Calculated properties

crystal  symmetry  system  functional  remark  result
HfPtNiZn  I-4m2, #119  (100) surface, 9.9 Å slab  LDA  doubtful: it includes the strain energy of another functional's geometry  E_surf 2.19 J m-2
Mo5B3  Fmmm, #69  carbon-on-boron substitution (10-fold site), sublattice concentration 1/12  PBEsol  -  energy of substitution 1.94 eV
AgZn2Ga  R3m, #160  indium-on-zinc substitution (site 1 of 2), doped with 5.56% indium  r2SCAN  -  lattice parameter along the a axis 2.938 angstrom; c-axis length 25.83 angstrom; mean dopant–neighbour distance over the 12 closest atoms 2.924 angstrom; volume change per atom 1.677 %
CaPb2Te3  Immm, #71  (010) surface, 16.0 Å slab  HSE06  -  mean NN distance 3.137 angstrom; separation of the film's two opposite outermost atomic planes 13.02 angstrom; shortest interatomic distance d_min 3.060 angstrom
La3Ni2N3P2  I4/mmm, #139  (100) surface, 3.8 Å slab  PBEsol+DMFT  -  maximum PM-phase persistent d-shell moment 0.038 μB; highest instantaneous on-site magnetic moment of the d electrons 0.720 μB; mass enhancement factor 1.024
Ta2Co6B  Fm-3m, #225  nitrogen-on-boron substitution, sublattice concentration 1/4  r2SCAN  -  lattice parameter along the a axis 7.353 angstrom; mean dopant–neighbour distance over the 6 closest atoms 1.842 angstrom; volume change per atom 0.125 %
Sc2SiO5  I41/amd  -  LDA  doubtful: it includes the strain energy of another functional's geometry  enthalpy of formation -3.56 eV per atom
PtNi3Al4  I4/mmm, #139  (100) surface, 6.2 Å slab  HSE06  -  calculated band gap 0.00 eV
TaPd2Cu  P4/mmm  -  rMS-RPBEl  doubtful: it includes the strain energy of another functional's geometry  enthalpy of formation -0.28 eV per atom
Y2Ga2Se  R-3m, #166  (11-20) surface, 8.2 Å slab  r2SCAN  -  density of states within about 0.2 eV of the Fermi energy 0.454 states/eV per atom
Zr3CuAl3Ge2  P-62m  neutral Ge vacancy, 27-atom cell  rev-vdW-DF2  -  density of states within about 0.4 eV of the Fermi energy 0.549 states/eV per atom
Cs2Cd2OSe2  C2/m, #12  (010) surface, 4.3 Å slab  PBEsol  -  calculated minimum direct band gap 1.523 eV
TiSiO4  P63mc  neutral O vacancy (site 1 of 2), 36-atom cell, from the pure elements  mBEEF  doubtful: it includes the strain energy of another functional's geometry  formation enthalpy 6.22 eV
Sc2Pt9Ni  P4/mmm, #123  -  r2SCAN  -  density of states within about 0.4 eV of the Fermi energy 0.930 states/eV per atom
Ru2CoCu2Al5  P4mm, #99  nickel-on-cobalt substitution, sublattice concentration 1/4  LDA  -  maximum atom-resolved spin moment 0.036 μB
Ir3RhAl4  I4/mmm, #139  (100) surface, 10.6 Å slab  SCAN+rVV10  -  calculated band gap 0.00 eV
NaLi5O6  R32  -  PBEsol  -  effective mass of electrons 0.72 m0
ordered TiTa0.5Nb0.5C2  Pmmm, #47  neutral niobium-on-tantalum antisite, relative to the pure elements, supercell of 32 atoms  PBEsol  -  formation enthalpy 0.24 eV
ZrPdIn2  Cmcm, #63  (001) surface, 6.9 Å slab  HISS  doubtful: it includes the strain energy of another functional's geometry  E_surf 1.63 J m-2
ordered Mg0.2Zn0.8S0.8Te0.2  R3m, #160  -  PBEsol  -  mean atomic volume 21.5 Å³/atom
ordered Mg0.2Cd0.4Hg0.4Te  Imm2, #44  (010) surface, 9.2 Å slab  MACE-MPA-0 (machine-learned potential)  -  E_surf 0.16 J m-2
ZrNb2CN2  P-3m1  (10-10) surface, 10.9 Å film  PBEsol  -  workfunction 4.11 eV
KTi3O6  P21/m, #11  -  HSE12s  -  calculated band gap 0.00 eV
VNi3  P63/mmc, #194  (0001) surface, 8.2 Å slab  HSE06  -  calculated band gap 0.00 eV